Computed values

Mn1 Si2 W5 [P-4m2]; r2SCAN (remark: doubtful: a missing or small moment may come from starting with too little spin, or none); energy relative to the composition-weighted average of Mn3Si and W3Si in their Pm-3n forms 53.09 meV per atom
Mn2 Si1 W1 [Ama2]; RPA@PBEsol (remark: doubtful: it includes the strain energy of another functional's geometry); energy relative to the composition-weighted average of Mn3Si and W3Si in their Pm-3n forms 46.23 meV per atom